Compound & Symmetry & Case & Functional & Remark & Result \\
\hline
NbC & Fm-3m & Si migration by the interstitial mechanism & HSE06 on r2SCAN geometries & not checked against measurements; a hybrid on so coarse a k-mesh is unreliable in a metal & migration energy for three-dimensional diffusion 3.04 eV \\
ZrSi2 & Cmcm & Pt migration by the vacancy mechanism, on Zr's site, paired with a vacancy of Zr, axes c < a < b & RPBE on r2SCAN geometries & not checked against measurements; activation energies built on it missed their lab check & activation energy for migration in the [100] direction 3.26 eV; upper-bound migration barrier for diffusion in the (010) plane 3.64 eV; upper-bound activation energy for migration in three dimensions 4.63 eV; energy of the highest solute–vacancy exchange transition state above the lowest-energy solute–vacancy pair 3.26 eV \\
tantalum diboride (TaB$_2$) & No. 191 & Cd$_{\mathrm{i}}$ diffusion & RPBE on r2SCAN geometries & not checked against measurements & migration energy in the (001) plane 2.58 eV; upper-bound activation energy for migration in three dimensions 4.68 eV; transition-state solution energy of Cd, highest saddle, vs. elemental bulk Cd 13.68 eV; E$_{int}$ − E$_{min}$, with E$_{int}$ for the true interstitial and E$_{min}$ for the lowest-energy form, on a host site 2.18 eV; activation energy for migration as a true interstitial, with no stop on a host atom's site 2.54 eV \\
IrAl & No. 221 & cadmium diffusion by exchange with a vacancy, on Ir's site, paired with a vacancy of Ir & RPBE on r2SCAN geometries & not checked against measurements; an upper bound; activation energies built on it missed their lab check & migration energy for three-dimensional diffusion 4.23 eV; energy of the highest solute–vacancy exchange transition state above the lowest-energy solute–vacancy pair 1.12 eV \\
diffusion of the pair of substitutional S and a vacancy on Ni sites along the coincidence interface of NiAl(110) with N-terminated wurtzite AlN(000-1) & - & matched at 8:11 surface cells, rotated by 12.4°, AlN strained by 3.7% and -2.7% & PBEsol & the same calculation in r2SCAN missed its lab check; an idealized interface; a path might leave an antisite behind; a lower path may exist & energy barrier to migration along [001] 3.41 eV; energy barrier to migration along [1-10] 2.48 eV; migration barrier along the easiest direction, referenced to bulk -0.22 eV; migration barrier in the easiest direction minus the bulk's, plus the segregation energy -3.54 eV \\
zirconium monocarbide (ZrC) & No. 225 & silicon diffusion by exchange with a vacancy, on C's site, paired with a vacancy of C & PBEsol on r2SCAN geometries & not checked against measurements; activation energies built on it missed their lab check & migration energy for three-dimensional diffusion 2.56 eV; energy of the highest solute–vacancy exchange transition state above the lowest-energy solute–vacancy pair 2.56 eV \\
MoP & P-6m2 & V migration by the interstitial mechanism & RPBE on r2SCAN geometries & not checked against measurements & activation energy for migration in the [001] direction 0.80 eV; migration energy for three-dimensional diffusion 1.45 eV; transition-state solution energy of V, highest saddle, vs. elemental bulk V 5.69 eV \\
hafnium monocarbide (HfC) & No. 225 & aluminum diffusion by exchange with a vacancy, on C's site, paired with a vacancy of C & HSE06 on r2SCAN geometries & not checked against measurements; a hybrid on so coarse a k-mesh is unreliable in a metal; activation energies built on it missed their lab check & migration energy for three-dimensional diffusion 2.87 eV \\
Ni2Al3 & P-3m1 & La migration by the vacancy mechanism, on Al's site, paired with a vacancy of Al & optB86b-vdW on r2SCAN geometries & not checked against measurements; activation energies built on it missed their lab check & migration energy in the (001) plane 2.70 eV; upper-bound activation energy for migration in three dimensions 3.37 eV; energy of the highest solute–vacancy exchange transition state above the lowest-energy solute–vacancy pair 2.70 eV \\
rocksalt tantalum monocarbide & - & vacancy-mediated niobium diffusion on the tantalum sublattice, path: the lowest for long-range travel & RPBE & not checked against measurements & diffusion energy barrier 5.19 eV \\
diffusion of the interstitial B along the coincidence interface of tetragonal MoSi2(110) with N-terminated TiN(111) & - & matched at 4:9 surface cells, rotated by 0.1°, TiN strained by 0.9% and 0.6% & PBEsol & the same calculation in r2SCAN missed its lab check; an idealized interface; some host atoms leave their sites in the lowest form & energy barrier to migration along [-111] 2.59 eV; in-plane hopping barrier perpendicular to [-111] 2.59 eV; migration barrier along the easiest direction, referenced to bulk 0.64 eV; migration barrier in the easiest direction minus the bulk's, plus the segregation energy -1.99 eV \\
monoclinic zirconium oxide & No. 14 & Pt$_{\mathrm{i}}$ diffusion, path: the lowest for long-range travel along one line, charge +2 & r2SCAN & not checked against measurements & diffusion energy barrier 3.73 eV \\
tungsten mononitride (WN) & No. 221 & Cd$_{\mathrm{i}}$ diffusion & r2SCAN & not checked against measurements & migration energy for three-dimensional diffusion 4.78 eV; transition-state solution energy of Cd, highest saddle, vs. elemental bulk Cd 9.52 eV; E$_{int}$ − E$_{min}$, with E$_{int}$ for the true interstitial and E$_{min}$ for the lowest-energy form, on a host site 0.29 eV; activation energy for migration as a true interstitial, with no stop on a host atom's site 4.49 eV \\
niobium trialuminide (NbAl$_3$) & No. 139 & gallium diffusion by exchange with a vacancy, on Al's site, paired with a vacancy of Al & r2SCAN & not checked against measurements; activation energies built on it missed their lab check & migration energy in the (001) plane 1.13 eV; upper-bound activation energy for migration in three dimensions 1.31 eV; energy of the highest solute–vacancy exchange transition state above the lowest-energy solute–vacancy pair 0.96 eV \\
Ta$_4$N$_3$ & No. 139 & Ni$_{\mathrm{i}}$ diffusion, vacancy-ordered rock-salt structure & r2SCAN & not checked against measurements; the ideal crystal is unstable in this method; a lower path may be missing & migration energy in the (001) plane 4.04 eV; upper-bound activation energy for migration in three dimensions 4.30 eV; transition-state solution energy of Ni, highest saddle, vs. elemental bulk Ni 6.47 eV \\
hafnium metal (Hf) & No. 194 & cadmium diffusion by exchange with a vacancy, on Hf's site, paired with a vacancy of Hf & r2SCAN & not checked against measurements & migration energy in the (001) plane 1.05 eV; upper-bound activation energy for migration in three dimensions 1.13 eV; energy of the highest solute–vacancy exchange transition state above the lowest-energy solute–vacancy pair 1.05 eV; solute–vacancy binding energy (positive = attractive) 0.10 eV \\
Ru$_2$Al$_3$ & No. 139 & antimony diffusion by exchange with a vacancy, starting from Sb on Ru's site and a vacancy of Ru, whose lowest pair has Sb moved to Al's site & r2SCAN & not checked against measurements; an upper bound; activation energies built on it missed their lab check & migration energy in the (001) plane 3.96 eV; energy of the highest solute–vacancy exchange transition state above the lowest-energy solute–vacancy pair 2.91 eV \\
diffusion of the interstitial B along the Σ11 (113)[1-10] symmetric tilt grain boundary in fluorite CoSi2 & - & - & r2SCAN & not checked against measurements; a path might leave an antisite behind & energy barrier to migration along [33-2] 1.74 eV \\
RhAl & Pm-3m & Sn migration by the vacancy mechanism, on Al's site, paired with a vacancy of Al & RPBE on r2SCAN geometries & not checked against measurements; activation energies built on it missed their lab check & migration energy for three-dimensional diffusion 2.01 eV; energy of the highest solute–vacancy exchange transition state above the lowest-energy solute–vacancy pair 2.01 eV \\
platinum dialuminide (PtAl$_2$) & No. 225 & calcium diffusion by exchange with a vacancy, on Al's site, paired with a vacancy of Al & optB86b-vdW on r2SCAN geometries & not checked against measurements; activation energies built on it missed their lab check & migration energy for three-dimensional diffusion 1.07 eV; energy of the highest solute–vacancy exchange transition state above the lowest-energy solute–vacancy pair 1.07 eV \\
Ti2AlN & P63/mmc & Au migration by the vacancy mechanism, on Al's site, paired with a vacancy of Al & optB86b-vdW on r2SCAN geometries & not checked against measurements; activation energies built on it missed their lab check & migration energy in the (001) plane 0.76 eV; energy of the highest solute–vacancy exchange transition state above the lowest-energy solute–vacancy pair 0.62 eV \\
zirconium (Zr) & No. 194 & chromium diffusion by exchange with a vacancy, on Zr's site, paired with a vacancy of Zr & RPBE on r2SCAN geometries & not checked against measurements & migration energy in the (001) plane 0.74 eV; upper-bound activation energy for migration in three dimensions 0.75 eV; energy of the highest solute–vacancy exchange transition state above the lowest-energy solute–vacancy pair 0.74 eV; solute–vacancy binding energy (positive = attractive) 0.00 eV \\
gold (Au) & No. 225 & bismuth diffusion by exchange with a vacancy, on Au's site, paired with a vacancy of Au & r2SCAN & not checked against measurements & migration energy for three-dimensional diffusion 0.47 eV; energy of the highest solute–vacancy exchange transition state above the lowest-energy solute–vacancy pair 0.38 eV; solute–vacancy binding energy (positive = attractive) 0.23 eV \\
ZrN & Fm-3m & Nb migration by the interstitial mechanism & RPBE on r2SCAN geometries & not checked against measurements & migration energy for three-dimensional diffusion 1.11 eV; transition-state solution energy of Nb, highest saddle, vs. elemental bulk Nb 10.89 eV \\
purple gold (AuAl$_2$) & No. 225 & platinum diffusion by exchange with a vacancy, starting from Pt on Al's site and a vacancy of Al, whose lowest pair has Pt moved to Au's site & RPBE on r2SCAN geometries & not checked against measurements; activation energies built on it missed their lab check & migration energy for three-dimensional diffusion 1.37 eV; energy of the highest solute–vacancy exchange transition state above the lowest-energy solute–vacancy pair 1.37 eV \\
diffusion of the pair of substitutional Cu and a vacancy on Ta sites along the (11-22) twin boundary in WC-type TaN & - & - & PBEsol & not checked against measurements & energy barrier to migration along [11-2-3] 2.51 eV \\
VN & P-6m2 & Cr migration by the interstitial mechanism & r2SCAN & not checked against measurements & activation energy for migration in the [001] direction 1.10 eV; upper-bound activation energy for migration in three dimensions 1.64 eV; transition-state solution energy of Cr, highest saddle, vs. elemental bulk Cr 10.11 eV \\
tungsten semicarbide (W$_2$C) & No. 162 & Sn$_{\mathrm{i}}$ diffusion & PBEsol on r2SCAN geometries & not checked against measurements; a lower, disordered structure isn't counted & migration energy in the (001) plane 0.97 eV; migration energy for three-dimensional diffusion 2.53 eV; transition-state solution energy of Sn, highest saddle, vs. elemental bulk Sn 8.97 eV \\
molybdenum monocarbide (MoC) & No. 187 & Fe$_{\mathrm{i}}$ diffusion & optB86b-vdW on r2SCAN geometries & not checked against measurements & migration energy in the (001) plane 1.55 eV; upper-bound activation energy for migration in three dimensions 3.73 eV; transition-state solution energy of Fe, highest saddle, vs. elemental bulk Fe 6.96 eV \\
diffusion of the pair of substitutional Sn and a vacancy on Al sites in bulk θ-CuAl2 & - & - & PBEsol & not checked against measurements & energy barrier for migration 0.71 eV \\
OsAl & No. 221 & gallium diffusion by exchange with a vacancy, on Os's site, paired with a vacancy of Os & RPBE on r2SCAN geometries & not checked against measurements; an upper bound; activation energies built on it missed their lab check & migration energy for three-dimensional diffusion 2.92 eV; energy of the highest solute–vacancy exchange transition state above the lowest-energy solute–vacancy pair 2.20 eV \\
Pd2Si & P-62m & Mn migration by the interstitial mechanism & RPBE on r2SCAN geometries & not checked against measurements & migration energy in the (001) plane 2.75 eV; upper-bound activation energy for migration in three dimensions 3.07 eV; transition-state solution energy of Mn, highest saddle, vs. elemental bulk Mn 3.23 eV \\